{"formula": "pristine Cu(111) against a methylated amorphous SiO2 model of SiOCH bearing 2.8 Si-CH3 and 1.4 OH groups per nm²", "case": "initial uptake of tetrakis(dimethylamido)zirconium with no inhibitor, gas-phase precursor at a pressure of 10 Pa", "xc": "transition-state theory on rev-vdW-DF2//r²SCAN+rVV10 (no better than guessing on published processes)", "remark": "this method missed its lab check on sticking probabilities; first steps on ideal surfaces, not a film's selectivity; one patch of a glass that a learned potential made; the slab may have a lower form; this approach missed its lab check on selectivity; uptake on Cu(111) may be too high; uptake on SiOCH may be too high", "log10 uptake rate on Cu(111) minus log10 uptake rate on SiOCH at 150 °C": -0.1, "log10 uptake rate on Cu(111) minus log10 uptake rate on SiOCH at 250 °C": -1.1, "log10 uptake rate on Cu(111) minus log10 uptake rate on SiOCH at 350 °C": -2.2}